formula	space group	method	result
ZrTiAgAu	P4mm	DFT-r2SCAN	magnitude of the Ti quadrupole coupling constant 10.4 MHz; highest-frequency Ti NQR line 2.23 MHz; Ag-site Vzz -4.97 ×10²¹ V/m²; silver electric field gradient (EFG) asymmetry parameter 0.00
CsSrCdBr5	C2/c, monoclinic	r2SCAN+rVV10	magnitude of the Sr quadrupole coupling constant 43.9 MHz; highest-frequency Sr NQR line 7.29 MHz; Cd-site Vzz -3.99 ×10²¹ V/m²; cadmium electric field gradient (EFG) asymmetry parameter 0.51
BaCoIrGe2	I-4m2, tetragonal	DFT-r2SCAN	magnitude of the Co quadrupole coupling constant 32.8 MHz; highest-frequency Co NQR line 7.03 MHz; Ge-site Vzz 4.11 ×10²¹ V/m²; germanium electric field gradient (EFG) asymmetry parameter 0.90; magnitude of the Ge quadrupole coupling constant 19.5 MHz; highest-frequency Ge NQR line 3.03 MHz
Ta4AlGeC2	P-6m2, hexagonal	DFT-r2SCAN	magnitude of the Ge quadrupole coupling constant 59.5 MHz; highest-frequency Ge NQR line 9.91 MHz; C-site Vzz 0.01 ×10²¹ V/m²
LiNpS2	I4_1/amd, tetragonal	DFT-r2SCAN	magnitude of the S quadrupole coupling constant 2.12 MHz; highest-frequency S NQR line 1.10 MHz
HfTiO4	I-4m2, tetragonal	DFT-r2SCAN	magnitude of the Ti quadrupole coupling constant 4.49 MHz; highest-frequency Ti NQR line 0.962 MHz
Ca2MnPtO6	C2/m, monoclinic	r2SCAN+U	magnitude of the Mn quadrupole coupling constant 8.86 MHz; highest-frequency Mn NQR line 2.61 MHz
SrMgAl	Imma, orthorhombic	DFT-r2SCAN	magnitude of the Mg quadrupole coupling constant 1.16 MHz; highest-frequency Mg NQR line 0.332 MHz; Al-site Vzz 1.40 ×10²¹ V/m²; aluminum electric field gradient (EFG) asymmetry parameter 0.05; magnitude of the Al quadrupole coupling constant 4.95 MHz; highest-frequency Al NQR line 1.49 MHz
Hf2TiIn	P4/mmm	DFT-r2SCAN	magnitude of the Ti quadrupole coupling constant 20.2 MHz; highest-frequency Ti NQR line 4.32 MHz; In-site Vzz -2.52 ×10²¹ V/m²; indium electric field gradient (EFG) asymmetry parameter 0.48; magnitude of the In quadrupole coupling constant 47.1 MHz; highest-frequency In NQR line 7.70 MHz
MgCoGa4	Pmma, orthorhombic	DFT-r2SCAN	magnitude of the Co quadrupole coupling constant 8.19 MHz; highest-frequency Co NQR line 1.75 MHz
TiBO3	C2/c, monoclinic	r2SCAN+U	magnitude of the B quadrupole coupling constant 2.75 MHz; highest-frequency B NQR line 1.38 MHz
Rb2Sc2Sb2S	I4/mmm, tetragonal	r2SCAN+rVV10	magnitude of the Sc quadrupole coupling constant 19.7 MHz; highest-frequency Sc NQR line 3.86 MHz; Sb-site Vzz -2.98 ×10²¹ V/m²; antimony electric field gradient (EFG) asymmetry parameter 0.00; magnitude of the Sb quadrupole coupling constant 39.1 MHz; highest-frequency Sb NQR line 11.7 MHz
Eu(BH4)2	Pbcn, orthorhombic	DFT-r2SCAN	magnitude of the B quadrupole coupling constant 0.279 MHz; highest-frequency B NQR line 0.142 MHz
SrCu2GaSi	Imm2, orthorhombic	DFT-r2SCAN	magnitude of the Ga quadrupole coupling constant 13.0 MHz; highest-frequency Ga NQR line 6.51 MHz; Si-site Vzz -1.68 ×10²¹ V/m²; silicon electric field gradient (EFG) asymmetry parameter 0.18
La2NiIn	P4/mmm	DFT-r2SCAN	magnitude of the Ni quadrupole coupling constant 0.401 MHz; highest-frequency Ni NQR line 0.200 MHz; In-site Vzz -11.4 ×10²¹ V/m²; indium electric field gradient (EFG) asymmetry parameter 0.00; magnitude of the In quadrupole coupling constant 212 MHz; highest-frequency In NQR line 35.3 MHz
SrAl4Sb2O12	I4/m, tetragonal	DFT-r2SCAN	magnitude of the Al quadrupole coupling constant 2.76 MHz; highest-frequency Al NQR line 0.819 MHz; Sb-site Vzz 5.14 ×10²¹ V/m²; antimony electric field gradient (EFG) asymmetry parameter 0.03; magnitude of the Sb quadrupole coupling constant 67.5 MHz; highest-frequency Sb NQR line 20.2 MHz